the gas-phase formation of HfH3Cl and HCl from HfH2Cl2 and H2 by protonolysis was studied in collision-limit rate theory on PBE0-D3(BJ)//ωB97X-D3(BJ) (remark: the same calculation in ωB97M-V missed its lab check on rates; no saddle was found, and the real rate may be far lower), where its log10 of an upper bound on the high-pressure-limit rate coefficient in cm³ molecule⁻¹ s⁻¹ at 100 °C equals -37.2, its log10 of an upper bound on the high-pressure-limit rate coefficient in cm³ molecule⁻¹ s⁻¹ at 200 °C equals -31.1, its log10 of an upper bound on the high-pressure-limit rate coefficient in cm³ molecule⁻¹ s⁻¹ at 300 °C equals -27.1 and its log10 of an upper bound on the high-pressure-limit rate coefficient in cm³ molecule⁻¹ s⁻¹ at 400 °C equals -24.3. the protonolysis channel of the gas-phase IrCl(CO)3 + (CH3)3CNH2 reaction leading to Ir((CH3)3CNH)(CO)3 + HCl was studied in collision-limit rate theory on r2SCAN-D4//ωB97X-D3(BJ) (remark: the same calculation in ωB97M-V missed its lab check on rates; no saddle was found, and the real rate may be far lower), where its log10 of an upper bound on the high-pressure-limit rate coefficient in cm³ molecule⁻¹ s⁻¹ at 100 °C equals -22.2, its log10 of an upper bound on the high-pressure-limit rate coefficient in cm³ molecule⁻¹ s⁻¹ at 200 °C equals -19.9, its log10 of an upper bound on the high-pressure-limit rate coefficient in cm³ molecule⁻¹ s⁻¹ at 300 °C equals -18.3 and its log10 of an upper bound on the high-pressure-limit rate coefficient in cm³ molecule⁻¹ s⁻¹ at 400 °C equals -17.2. TaH3Cl2 + AlH3 → TaH4Cl + AlH2Cl (gas-phase ligand exchange) was studied in collision-limit rate theory on ωB97M-V//ωB97X-D3(BJ) (remark: not checked against measurements; no saddle was found, and the real rate may be far lower; the pair may be trapped as a complex), where its log10 of an upper bound on the high-pressure-limit rate coefficient in cm³ molecule⁻¹ s⁻¹ at 100 °C equals -14.0, its log10 of an upper bound on the high-pressure-limit rate coefficient in cm³ molecule⁻¹ s⁻¹ at 200 °C equals -12.8, its log10 of an upper bound on the high-pressure-limit rate coefficient in cm³ molecule⁻¹ s⁻¹ at 300 °C equals -11.9 and its log10 of an upper bound on the high-pressure-limit rate coefficient in cm³ molecule⁻¹ s⁻¹ at 400 °C equals -11.4. the gas-phase ligand exchange TiH2CpCl + SiH4 → TiH3Cp + SiH3Cl was studied in collision-limit rate theory on r2SCAN-D4//ωB97X-D3(BJ) (remark: not checked against measurements; no saddle was found, and the real rate may be far lower; one step's saddle wasn't found in DFT), where its log10 of an upper bound on the high-pressure-limit rate coefficient in cm³ molecule⁻¹ s⁻¹ at 100 °C equals -27.7, its log10 of an upper bound on the high-pressure-limit rate coefficient in cm³ molecule⁻¹ s⁻¹ at 200 °C equals -23.5, its log10 of an upper bound on the high-pressure-limit rate coefficient in cm³ molecule⁻¹ s⁻¹ at 300 °C equals -20.8 and its log10 of an upper bound on the high-pressure-limit rate coefficient in cm³ molecule⁻¹ s⁻¹ at 400 °C equals -18.8.